compound, system, theory, remark, result
hydroxylated (101) face of α-cristobalite SiO₂ with 4.9 OH nm⁻² present as single silanols, "band of the bend of OH bonded to Si (mixed with the Si-O stretch of OH bonded to Si; motion of the slab's own bonds; the 3rd highest in wavenumber of 4 such; one mode per cell) at the reacting site after the step O-Ru(C5H5)* + HCOOH → O-Ru(O2CH)* + CpH (earlier: RuCp2 binds at O-H and loses Cp as CpH), A_cell = 1.6 nm²", rev-vdW-DF2, not checked against measurements; the product may have lower forms, infrared band strength per cell for out-of-plane polarisation 1.8 km/mol
H/Si(001)-(2×1) (fully covered apart from the reacting sites), "band of the bend of GeH bonded to Ge and two Si (the lower in wavenumber of 2 such; one mode per cell) at the reacting site after the step H2O(g) → OH* + H* (at the two atoms of one dimer (bare Ge and bare Ge)), A_cell = 2.4 nm²", rev-vdW-DF2, not checked against measurements; the product may have lower forms, infrared band strength per cell for out-of-plane polarisation 0.6 km/mol
bare Mo(110), "band of the antisymmetric deformation of CH3 bonded to Mo and Si (mixed with the umbrella of CH3 bonded to N; the higher in wavenumber of 2 such; 2 modes per cell) at the reacting site after the step SiMe3(NMe2) → SiMe3* + NMe2*, 1.1 nm² cell", rev-vdW-DF2, not checked against measurements; the product may have lower forms, infrared band strength per cell for out-of-plane polarisation 0.1 km/mol
β-Si₃N₄(0001) with 6.0 NH₂/nm² and 6.0 NH/nm², "band of the antisymmetric Si-N stretch of NH bonded to two Si (one mode per cell) at the reacting site after the step N-H* + HfBr4 → N-HfBr3* + HBr, A_cell = 1.5 nm²", PBEsol, "not checked against measurements; the product may have lower forms; rough, from few k-points", IR intensity per cell summed over both in-plane directions 390 km/mol